compound, case, functional, remark, thermodynamic charge transition level ε(-2/-3) referenced to the In₀.₅Ga₀.₅As valence band maximum [eV]
As vacancy near the As-terminated In₀.₅Ga₀.₅As(001)/Al₂O₃ interface, "3.8 Å into the In0.5Ga0.5As from interface 1, the upper As-terminated (001) face of In0.5Ga0.5As against Al2O3, at a site bonded to 2 Ga + 2 In", r2SCAN, one site in one model; a metastable level in HSE06; the defect moves or rebonds away from this site; includes a wider rearrangement of the stack; not converged with the cell's size; the same calculation in HSE06 missed its lab check, 0.11